the reaction RuI2* → RuI* + I* on Ru(0001) | RPBE//rev-vdW-DF2 | ETS − EIS, with the adsorbed reactant as initial state: 0.08 eV
splitting of an adsorbed H₂ molecule into 2 H adatoms on H-precovered Mo(110), initial H coverage 8.0 nm⁻², periodic surface cell of 1.12 square nanometres | optB88-vdW//rev-vdW-DF2 (remark: the same calculation in rev-vdW-DF2 missed its lab check on clean surfaces' barriers; it may split as it lands) | ETS − EIS, with the adsorbed reactant as initial state: 0.08 eV